Simulation summary

- BaAl₂Se₂Te₂ [#66], Br_Se, 1 in every 8 substituted: r²SCAN lattice parameter a 6.572 Å, lattice constant b 11.92 Å, lattice parameter c 11.88 Å, average distance from the dopant site to its 2 nearest neighbors 2.622 Å, lattice volume change on a per-atom basis 0.683 %
- In₄AsPSb₂ [#82]: r²SCAN mean atomic volume 30.9 Å³/atom